## free-standing (110) slab of monoclinic (P21/c) Hf0.5Zr0.5O2 with 8 cation layers, Hf and Zr in alternate planes, with 1 NH3 taken up on each face per 38 Å² cell
r²SCAN+rVV10 results
remark: not checked against measurements; sensitive to the arrangement of H; the k-mesh can miss a band edge
electron affinity (from the bulk band edge, face with the higher vacuum level): 0.62 eV
electron affinity (from the bulk band edge, face with the lower vacuum level): 0.45 eV